Simulation summary

cobalt silicide (CoSi2) (Fm-3m), cleavage through a sheet of S on Si sites in the (111) plane, fluorite prototype, 2.05 S/nm² or 1 per 4 primitive cells in the plane, uncharged cell, cleavage between planes with d = 1.53 Å, Si outermost on both fracture surfaces by r²SCAN (remark: not checked against measurements) → change in unrelaxed cleavage energy per S atom with respect to the pristine crystal -1.89 eV, critical cleavage stress σ_c for rigid separation 26.5 GPa, relative change in maximum cleavage stress compared with the pristine crystal -13.8 %
molybdenum silicide (MoSi2) (I4/mmm), cleavage through a sheet of S on Si sites in the (001) plane, C11b structure, 2.44 S per nm² or 1 per 4 primitive cells of the plane, charge-neutral cell, cleaved between atomic planes 1.33 Å apart, Si-terminated on both sides by PBEsol on rescaled r2SCAN geometries (remark: not checked against measurements) → change in unrelaxed cleavage energy per S atom with respect to the pristine crystal -2.25 eV, ideal cleavage strength (rigid separation, estimated at the opening where the r2SCAN stress peaks) 31.2 GPa, relative change in maximum cleavage stress with respect to the pristine crystal, estimated at the separation where the r²SCAN traction peaks -12.9 %